HfTiNb₂C₄ (space group I4̄m2, no. 119)
functional: DFT-r2SCAN
D_calc: 8.46 g/cc
E_hull (compound itself excluded from the hull): 19 meV per atom
cohesive energy (E_coh): 7.64 eV/atom
density of states at the Fermi energy: 0.27 per eV per atom

Zr5TiN4 (space group Cm)
functional: DFT-r2SCAN
D_calc: 6.61 g/cc
E_hull (compound itself excluded from the hull): 37 meV per atom
cohesive energy (E_coh): 6.82 eV/atom
density of states at the Fermi energy: 0.39 per eV per atom

Lu₁₄Si₁₄O₄₇ (space group C2/m, no. 12)
functional: DFT-r2SCAN
D_calc: 6.24 g/cc
E_hull (compound itself excluded from the hull): 24 meV per atom
cohesive energy (E_coh): 6.85 eV/atom

WC-type MoN (space group P-6m2)
functional: DFT-r2SCAN
D_calc: 9.06 g/cc
E_hull (compound itself excluded from the hull): 140 meV per atom
cohesive energy (E_coh): 5.62 eV/atom
density of states at the Fermi energy: 0.53 per eV per atom
experimental value: MoN (hexagonal): density 9.2 g/cm³ (298 K)

NaBi₃Se₅ (space group C2/m, no. 12)
functional: r2SCAN+rVV10
D_calc: 6.85 g/cc
E_hull (compound itself excluded from the hull): 15 meV per atom
cohesive energy (E_coh): 3.09 eV/atom

NaAgGeS₃ (space group Cc, no. 9)
functional: r2SCAN+rVV10
D_calc: 3.80 g/cc
cohesive energy (E_coh): 3.57 eV/atom

V₂Sb₂O₇ (space group P2₁/c, no. 14)
functional: r2SCAN+U
D_calc: 4.30 g/cc
E_hull (compound itself excluded from the hull): 184 meV per atom

CoGe (space group P6̄2m, no. 189), spin-unpolarized
functional: DFT-r2SCAN
D_calc: 8.09 g/cc
cohesive energy (E_coh): 4.38 eV/atom
density of states at the Fermi energy: 0.271 per eV per atom
experimental value: CoGe (Ni3Sn4 type, C2/m): density 8.24 g/cm³ (pycnometric)

CuTi₆N₃S₆ (space group P3̄1m, no. 162)
functional: DFT-r2SCAN
D_calc: 4.24 g/cc
E_hull (compound itself excluded from the hull): 110 meV per atom
cohesive energy (E_coh): 5.50 eV/atom
density of states at the Fermi energy: 0.32 per eV per atom

VW₁₂Pb (space group P4/nmm, no. 129)
functional: DFT-r2SCAN
D_calc: 17.44 g/cc
E_hull (compound itself excluded from the hull): 38 meV per atom
cohesive energy (E_coh): 7.36 eV/atom
density of states at the Fermi energy: 0.37 per eV per atom

CoNi₂PtSi₈ (space group P4/mmm, no. 123)
functional: DFT-r2SCAN
D_calc: 6.10 g/cc
E_hull (compound itself excluded from the hull): 28 meV per atom
cohesive energy (E_coh): 5.14 eV/atom
density of states at the Fermi energy: 0.15 per eV per atom

LiVF6 (space group P-31c)
functional: r2SCAN+U+rVV10
D_calc: 2.90 g/cc
E_hull (compound itself excluded from the hull): 62 meV per atom